Within DFT-PBEsol, Cs2SI4Br2 in I4/mmm, #139 is found to have an arithmetic mean of the Voigt and Reuss shear moduli of 6.10 GPa, a Young's modulus E in the Hill approximation of 15.67 GPa, an elastic constant C11 of 24.41 GPa, an elastic constant C12 of 5.90 GPa, an elastic constant C13 of 7.65 GPa and an elastic constant C33 of 18.13 GPa.
Within PET-OMAD-S (machine-learned potential), CdHg3Zn2Se6 in Cm, #8 is found to have an arithmetic mean of the Voigt and Reuss shear moduli of 17.39 GPa, a Young's modulus E in the Hill approximation of 47.04 GPa, a Γ-point frequency of the computational cell's topmost phonon branch of 214.1 cm-1, an alloy formation enthalpy from the P3m1 parent compounds Hg2ZnSe3 and Cd2ZnSe3 of 1.567 meV/atom, a νH of 0.352 and an aggregate compressional wave velocity VP of 3.325 km s⁻¹.
Sc3Zr in P4/mmm, #123 was studied in PET-OMAD-S (machine-learned potential), where its arithmetic mean of the Voigt and Reuss shear moduli equals 25.37 GPa, its Young's modulus E in the Hill approximation equals 66.35 GPa, its elastic constant C11 equals 100.4 GPa, its elastic constant C12 equals 25.24 GPa, its elastic constant C13 equals 45.97 GPa and its elastic constant C33 equals 82.09 GPa.
ordered LiMg0.5Cd0.5N in R3m, #160 was studied in BEEF-vdW, where its arithmetic mean of the Voigt and Reuss shear moduli equals 51.79 GPa, its Young's modulus E in the Hill approximation equals 130.1 GPa, its elastic constant C11 equals 156.6 GPa, its elastic constant C12 equals 38.81 GPa and its elastic constant C13 equals 71.44 GPa.
Sn7Si3 in R3m was studied in GFN1-xTB (tight binding), where its arithmetic mean of the Voigt and Reuss shear moduli equals 17.44 GPa, its Young's modulus E in the Hill approximation equals 47.76 GPa, its elastic constant C11 equals 84.56 GPa, its elastic constant C12 equals 53.38 GPa, its elastic constant C13 equals 43.84 GPa and its elastic constant C33 equals 97.53 GPa.
Mg2Hg4Se5Te in P3m1 was studied in DFT-PBEsol, where its arithmetic mean of the Voigt and Reuss shear moduli equals 13.11 GPa, its Young's modulus E in the Hill approximation equals 35.99 GPa, its elastic constant C11 equals 66.99 GPa, its elastic constant C12 equals 42.12 GPa, its elastic constant C13 equals 33.25 GPa and its elastic constant C33 equals 72.02 GPa.
ZnHfN2 in I-42d, #122 was studied in PET-OMat-S (machine-learned potential), where its arithmetic mean of the Voigt and Reuss shear moduli equals 46.55 GPa, its Young's modulus E in the Hill approximation equals 125.5 GPa, its elastic constant C11 equals 167.4 GPa, its elastic constant C12 equals 112.2 GPa, its elastic constant C13 equals 120.0 GPa and its elastic constant C33 equals 202.5 GPa.
Within PET-OMat-S (machine-learned potential), ZnYSn2 in I4/mmm, #139 is found to have an arithmetic mean of the Voigt and Reuss shear moduli of 36.27 GPa, a Young's modulus E in the Hill approximation of 90.49 GPa, an elastic constant C11 of 104.1 GPa, an elastic constant C12 of 60.55 GPa, an elastic constant C13 of 23.94 GPa and an elastic constant C33 of 115.0 GPa.
Within DFT-PBEsol, Sr2LaAgF8 in I4/mmm, #139 is found to have an arithmetic mean of the Voigt and Reuss shear moduli of 26.42 GPa, a Young's modulus E in the Hill approximation of 70.67 GPa, an elastic constant C11 of 108.4 GPa, an elastic constant C12 of 52.28 GPa and an elastic constant C13 of 51.95 GPa.
Na4Au2PBi in Amm2 was studied in PET-OMat-S (machine-learned potential), where its arithmetic mean of the Voigt and Reuss shear moduli equals 10.41 GPa, its Young's modulus E in the Hill approximation equals 27.47 GPa, its νH equals 0.319, its aggregate compressional wave velocity VP equals 2.548 km s⁻¹, its aggregate shear-wave velocity VS equals 1.313 km s⁻¹ and its ΘD (elastic) equals 149.8 K.
In2S2Se in I41md, #109 was studied in PET-OMAD-S (machine-learned potential), where its arithmetic mean of the Voigt and Reuss shear moduli equals 10.97 GPa, its Young's modulus E in the Hill approximation equals 27.49 GPa, its elastic constant C11 equals 36.61 GPa, its elastic constant C12 equals 11.86 GPa, its elastic constant C13 equals 9.22 GPa and its elastic constant C33 equals 33.68 GPa.
Within MACE-MPA-0 (machine-learned potential), Ti3MnAu8 in Immm, #71 is found to have an arithmetic mean of the Voigt and Reuss shear moduli of 63.05 GPa, a Young's modulus E in the Hill approximation of 167.8 GPa, a Γ-point frequency of the computational cell's topmost phonon branch of 230.5 cm-1, an alloy formation enthalpy from the I4/mmm parent compounds MnAu2 and TiAu2 of -5.822 meV/atom, a νH of 0.331 and an aggregate compressional wave velocity VP of 4.177 km s⁻¹.
Ga3AlSb3As in Pm was studied in MACE-MPA-0 (machine-learned potential), where its arithmetic mean of the Voigt and Reuss shear moduli equals 26.31 GPa, its Young's modulus E in the Hill approximation equals 67.35 GPa, its Γ-point frequency of the computational cell's topmost phonon branch equals 304.8 cm-1, its alloy formation enthalpy from the Amm2 parent compounds Ga3AlSb4 and Ga3AlAs4 equals 21.65 meV/atom, its νH equals 0.280 and its empirically estimated Vickers hardness equals 3.973 GPa.
CdHg3S3Se in R3m was studied in DFT-PBEsol, where its arithmetic mean of the Voigt and Reuss shear moduli equals 15.59 GPa, its Young's modulus E in the Hill approximation equals 42.92 GPa, its elastic constant C11 equals 84.39 GPa, its elastic constant C12 equals 47.23 GPa, its elastic constant C13 equals 41.94 GPa and its elastic constant C33 equals 90.21 GPa.
Ti4ZnC2Sb in P-6m2, #187 was studied in PET-OMat-S (machine-learned potential), where its arithmetic mean of the Voigt and Reuss shear moduli equals 64.83 GPa, its Young's modulus E in the Hill approximation equals 164.2 GPa, its elastic constant C11 equals 226.1 GPa, its elastic constant C12 equals 84.91 GPa, its elastic constant C13 equals 63.97 GPa and its elastic constant C33 equals 185.0 GPa.
Within DFT-PBEsol, MgCd2Zn3O6 in P3m1, #156 is found to have an arithmetic mean of the Voigt and Reuss shear moduli of 27.48 GPa, a Young's modulus E in the Hill approximation of 76.64 GPa, an elastic constant C11 of 166.0 GPa, an elastic constant C12 of 94.42 GPa, an elastic constant C13 of 89.04 GPa and an elastic constant C33 of 222.4 GPa.
Within PET-OMAD-S (machine-learned potential), Ti6PdAu in Pm-3 is found to have an arithmetic mean of the Voigt and Reuss shear moduli of 64.73 GPa, a Young's modulus E in the Hill approximation of 167.2 GPa, an elastic constant C11 of 224.6 GPa, an elastic constant C12 of 88.65 GPa, an elastic constant C44 of 62.64 GPa and a νH of 0.292.
Within PET-MAD-S 1.6 (machine-learned potential), Sn2Ge5Pb in R3m is found to have an arithmetic mean of the Voigt and Reuss shear moduli of 23.34 GPa, a Young's modulus E in the Hill approximation of 60.44 GPa, an elastic constant C11 of 80.41 GPa, an elastic constant C12 of 31.71 GPa, an elastic constant C13 of 31.70 GPa and an elastic constant C33 of 90.98 GPa.
Within PET-OMat-S (machine-learned potential), Ta2VC3 in P4/nmm is found to have an arithmetic mean of the Voigt and Reuss shear moduli of 179.0 GPa, a Young's modulus E in the Hill approximation of 449.2 GPa, an elastic constant C11 of 543.8 GPa, an elastic constant C12 of 232.5 GPa, an elastic constant C13 of 149.3 GPa and an elastic constant C33 of 598.9 GPa.
Within MACE-MPA-0 (machine-learned potential), ScNi4Cu in F-43m, #216 is found to have an arithmetic mean of the Voigt and Reuss shear moduli of 68.58 GPa, a Young's modulus E in the Hill approximation of 179.2 GPa, an elastic constant C11 of 228.1 GPa, an elastic constant C12 of 117.0 GPa, an elastic constant C44 of 78.93 GPa and a νH of 0.306.
YScOSe2 in P4/nmm was studied in MACE-MPA-0 (machine-learned potential), where its arithmetic mean of the Voigt and Reuss shear moduli equals 35.82 GPa, its Young's modulus E in the Hill approximation equals 92.24 GPa, its elastic constant C11 equals 139.9 GPa, its elastic constant C12 equals 54.19 GPa, its elastic constant C13 equals 39.23 GPa and its elastic constant C33 equals 113.1 GPa.
BaIn2O4 in Fd-3m, #227 was studied in DFT-PBEsol, where its arithmetic mean of the Voigt and Reuss shear moduli equals 24.16 GPa, its Young's modulus E in the Hill approximation equals 67.82 GPa, its elastic constant C11 equals 131.5 GPa, its elastic constant C12 equals 110.4 GPa and its elastic constant C44 equals 41.68 GPa.
Within DFT-PBEsol, Pd5AgTe in P4/mmm is found to have an arithmetic mean of the Voigt and Reuss shear moduli of 45.41 GPa, a Young's modulus E in the Hill approximation of 124.2 GPa, an elastic constant C11 of 190.7 GPa, an elastic constant C12 of 133.7 GPa, an elastic constant C13 of 142.6 GPa and an elastic constant C33 of 193.1 GPa.
cotunnite-type MgH2 was studied in DFT (r2SCAN), where its arithmetic mean of the Voigt and Reuss shear moduli equals 28.42 GPa, its Young's modulus E in the Hill approximation equals 74.37 GPa, its νH equals 0.309, its aggregate compressional wave velocity VP equals 7.542 km s⁻¹ and its aggregate shear-wave velocity VS equals 3.968 km s⁻¹.
Ga4BSb5 in Imm2, #44 was studied in PET-OMAD-S (machine-learned potential), where its arithmetic mean of the Voigt and Reuss shear moduli equals 30.41 GPa, its Young's modulus E in the Hill approximation equals 76.97 GPa, its νH equals 0.266, its empirically estimated Vickers hardness equals 4.591 GPa, its aggregate compressional wave velocity VP equals 4.074 km s⁻¹ and its aggregate shear-wave velocity VS equals 2.301 km s⁻¹.
Cs2Rb2AuI2Br in Cmmm, #65 was studied in DFT-PBEsol, where its arithmetic mean of the Voigt and Reuss shear moduli equals 5.07 GPa, its Young's modulus E in the Hill approximation equals 13.17 GPa, its Γ-point frequency of the computational cell's topmost phonon branch equals 85.86 cm-1, its alloy formation enthalpy from the Cmmm parent compounds Cs2Rb2AuBr3 and Cs2Rb2AuI3 equals 6.398 meV/atom, its νH equals 0.300 and its aggregate compressional wave velocity VP equals 2.060 km s⁻¹.
Within DFT-PBEsol, Hg4S3Te in Pmn21 is found to have an arithmetic mean of the Voigt and Reuss shear moduli of 14.30 GPa, a Young's modulus E in the Hill approximation of 39.42 GPa, a νH of 0.378, an aggregate compressional wave velocity VP of 3.066 km s⁻¹, an aggregate shear-wave velocity VS of 1.357 km s⁻¹ and a ΘD (elastic) of 151.2 K.
Within DFT-PBEsol, ordered Cd0.375Hg0.625S0.75Se0.25 in P3m1, #156 is found to have an arithmetic mean of the Voigt and Reuss shear moduli of 15.79 GPa, a Young's modulus E in the Hill approximation of 43.41 GPa, an elastic constant C11 of 80.60 GPa, an elastic constant C12 of 50.88 GPa, an elastic constant C13 of 41.77 GPa and an elastic constant C33 of 91.45 GPa.
Au2HgSnS3Te in Cm, #8 was studied in PET-MAD-S 1.6 (machine-learned potential), where its arithmetic mean of the Voigt and Reuss shear moduli equals 9.18 GPa, its Young's modulus E in the Hill approximation equals 24.52 GPa, its νH equals 0.335, its aggregate compressional wave velocity VP equals 2.260 km s⁻¹, its aggregate shear-wave velocity VS equals 1.125 km s⁻¹ and its ΘD (elastic) equals 125.6 K.
AuAsS2 in Pm was studied in BEEF-vdW, where its arithmetic mean of the Voigt and Reuss shear moduli equals 8.09 GPa, its Young's modulus E in the Hill approximation equals 20.29 GPa and its νH equals 0.254.
Within PET-MAD-S 1.6 (machine-learned potential), NaInS2 in P-3m1 is found to have an arithmetic mean of the Voigt and Reuss shear moduli of 25.02 GPa, a Young's modulus E in the Hill approximation of 64.46 GPa, an elastic constant C11 of 104.8 GPa, an elastic constant C12 of 43.60 GPa, an elastic constant C13 of 19.56 GPa and an elastic constant C33 of 88.20 GPa.
Within PET-OMAD-S (machine-learned potential), V2MoCr in Fm-3m, #225 is found to have an arithmetic mean of the Voigt and Reuss shear moduli of 48.31 GPa, a Young's modulus E in the Hill approximation of 134.7 GPa, an elastic constant C11 of 335.5 GPa, an elastic constant C12 of 149.6 GPa, an elastic constant C44 of 30.18 GPa and a νH of 0.394.